Simulation summary

Compound & Space group & Case & Functional & Remark & Result \\
\hline
tetragonal AlInP2 & No. 115 & under 1 GPa & r2SCAN & without LO-TO splitting & ω_max(Γ) 436 1/cm \\
tetragonal Al3Co2Mn & No. 123 & - & PBEsol & - & transverse elastic wave velocity in the polycrystal 4.249 km/s; ΘD (elastic) 618.9 K \\
Re4CoNiSn6 & Immm & - & r2SCAN & - & DOS within ~0.4 eV of EF 0.572 states/eV per atom; highest phonon frequency at q = 0 for the cell used in the calculation 224.8 1/cm \\
Ti2ZrNi4Sb4 & I-42m & - & DD-r²SCANH+SOC & - & theoretical Eg 1.0 eV \\
stannite CuZn2InS4 & I-42m & +2.4% uniaxial strain along [110] & PET-MAD-S 1.6 (machine-learned potential) & - & lowest zone-center optical phonon frequency (negative if imaginary) 78.92 1/cm \\
rhombohedral C2MgMnO6 & No. 148 & -0.5% (10-10) biaxial strain & r2SCAN & - & volume per atom 10 Å³ per atom \\
tetragonal Cu2PdZn & No. 123 & - & WC & doubtful: the cell and its end members may not have kept one structure & energy of mixing ΔE_mix (reference states: PdCu and ZnCu, both in space group Pm-3m) -155.0 meV per atom \\
rhombohedral BiCaClMg & No. 166 & - & r²SCAN+D3(BJ) & - & conduction-band effective mass 0.35 m₀ \\
rhombohedral LaSbScTe & No. 160 & - & r2SCAN & - & ρ 6.005 g cm⁻³; avg. NN distance rNN 3.027 angstrom; lattice parameter along the a axis 4.383 angstrom; c 21.61 angstrom; average Sc-site bond length (6 nearest neighbors) 2.990 angstrom \\
tetragonal Ba2CaRuS6 & No. 87 & - & PBEsol & - & lowest zone-center optical phonon frequency (negative if imaginary) -114.8 1/cm \\
chalcopyrite silver gallium disulfide & - & - & PBEsol on HSE06 bands with spin–orbit coupling & - & directionally averaged electron mobility at 300 K 462.4 cm2/V·s; electron mobility (⊥ c, 300 K) 460.9 cm2/V·s; c-axis electron mobility at 300 K 465.5 cm2/V·s; hole mobility μh at 300 K (averaged over directions) 33.67 cm2/V·s; basal-plane hole mobility at 300 K 26.95 cm2/V·s; mobility of holes in the c direction at 300 K 47.11 cm2/V·s \\
tetragonal AgAu & No. 141 & - & r²SCAN+SOC & - & DOS within ~0.2 eV of EF 0.270 states/eV per atom; Fermi velocity averaged over the Fermi surface 11.85 10⁵ m/s \\
NbOsP & F-43m & - & PBEsol on HSE06 bands with spin–orbit coupling & - & directionally averaged electron mobility at 300 K 616.3 cm2/V·s; hole mobility μh at 300 K (averaged over directions) 180.9 cm2/V·s \\
cubic PtRuScZr & No. 216 & - & r2SCAN & - & DOS within ~0.2 eV of EF 0.702 states/eV per atom; Fermi velocity averaged over the Fermi surface 4.614 10⁵ m/s \\
rhombohedral AuS2Sc & No. 166 & - & SG4 & - & volume per atom 22 Å³ per atom \\
tetragonal Mo7Ti & No. 123 & -1% (001) biaxial strain & PET-OMat-S (machine-learned potential) & - & elastic strain energy 4.339 meV per atom; average in-plane stress (tensile positive) -4.474 GPa \\
triclinic CuSe6Y3 & No. 2 & - & LDA & - & DOS within ~0.2 eV of EF 0.229 states/eV per atom \\
hexagonal ditungsten nitride & No. 194 & - & r²SCAN+SOC & - & volume per atom 12 Å³ per atom \\
monoclinic AgZn4 & No. 12 & - & optPBE-vdW & - & DOS within ~0.2 eV of EF 0.287 states/eV per atom \\
trigonal BiMnO6Sb & No. 149 & - & PBEsol & - & DOS within ~0.4 eV of EF 0.242 states/eV per atom; DOS spin polarization near EF 48.25 %; maximum local spin moment 2.830 Bohr magnetons \\
tetragonal H5K2Ti & No. 123 & lattice parameters set to K2CrH5 values & r2SCAN & - & DOS within ~0.4 eV of EF 0.391 states/eV per atom \\
hexagonal NTi3 & No. 182 & - & LDA & - & theoretical Eg 0.0 eV \\
orthorhombic Al3InP3Sb & No. 25 & +1.5% (001) biaxial strain & HSE06 & - & volume per atom 24 Å³ per atom \\
tetragonal ScSnTe & No. 129 & - & PET-OMat-S (machine-learned potential) & - & Voigt–Reuss–Hill shear modulus 31.93 GPa; Hill-averaged Young's modulus 80.41 GPa; elastic tensor component C11 103.4 GPa; elastic tensor component C12 45.82 GPa; elastic tensor component C13 30.02 GPa; elastic tensor component C33 87.21 GPa \\
tetragonal dihafnium silicide & No. 140 & -2% uniaxial deformation along [110] & r2SCAN & - & lowest zone-center optical phonon frequency (negative if imaginary) 107.5 1/cm \\
Cs2GeP2 & Ibam & -2.4% biaxial strain in the (100) plane & r2SCAN & - & lowest zone-center optical phonon frequency (negative if imaginary) 41.08 1/cm \\
monoclinic As2CdO7Zn & No. 9 & - & PBEsol & - & bulk modulus B0 95 GPa \\
rhombohedral O6SnTiZn2 & No. 146 & - & r2SCAN & - & formation energy from the elements -2.2 eV per atom \\
Hf2CoN & Cmcm & -2.4% uniaxial strain along [010], other dimensions held & r2SCAN & - & lowest zone-center optical phonon frequency (negative if imaginary) 37.74 1/cm \\
Ca4As2BrI & R-3m & on the lattice of Sr4As2BrI & r²SCAN0+SOC & - & theoretical Eg 3.2 eV \\
trigonal S7SeW3Zr & No. 156 & - & rVV10 & - & bulk modulus B0 48 GPa \\
monoclinic Pb4SSeTe2 & No. 6 & - & HLE17 & - & conduction-band effective mass 0.53 m₀ \\